compound & symmetry & method & result & observed \\
\hline
orthorhombic CuInS$_2$ (copper indium sulfide) & Aem2 & r2SCAN & ρ 4.730 g/cm³; average nearest-neighbour interatomic distance 2.337 Å; cell length a 7.841 Å; lattice parameter b 7.850 Å; cell length c 11.06 Å & CuInS2 (chalcopyrite, I-42d): density = 4.75 g/cm³ \\
monoclinic Cd$_2$SnCaO$_4$ & Pm & PBEsol & ρ 5.590 g/cm³; average nearest-neighbour interatomic distance 2.152 Å & - \\
tetragonal AgRaSH & P4/nmm & r2SCAN & ρ 6.801 g/cm³; average nearest-neighbour interatomic distance 2.709 Å; cell length a 4.340 Å; cell length c 9.514 Å; average distance from the H site to its 8 nearest neighbors 2.898 Å & - \\
tetragonal Ni$_2$SrBa$_3$P$_2$O$_{12}$ & P-4m2 & r2SCAN & ρ 6.129 g/cm³; average nearest-neighbour interatomic distance 1.950 Å; cell length a 5.371 Å; cell length c 8.181 Å; average distance from the P site to its 6 nearest neighbors 1.734 Å & - \\